* P42/nmc-phase ZrO$_2$ whose cation sites are 6.25% Ho and whose O sites are 1.56% vacant, the vacancies compensating the dopant, stress-free, one quasi-random Zr30Ho2O63 cell: r²SCAN+rVV10 average Bader charge per Ho atom 2.22 e, average Bader charge per Zr atom 2.69 e, average Bader charge per O atom -1.35 e